monoclinic intermetallic Hf3Ag2In2 (space group C2/m, No. 12)
functional: r2SCAN meta-GGA
formation energy: -0.10 eV/atom